{"formula": "interstitial hydrogen near the interface of amorphous SiO2 on (010) β-Ga2O3", "case": "1.6 Å into the amorphous SiO2 from interface 2, bonded to 1 O at charge +1, bonded to 1 Ga at charge -1", "xc": "TASK", "remark": "one site in one model; a metastable level in HSE06; the H stays a proton, with its electrons on the stack's own atoms; the same calculation in HSE06 missed its lab check", "charge transition level (CTL) +1/0 with the β-Ga2O3 VBM set to zero [eV]": 3.61}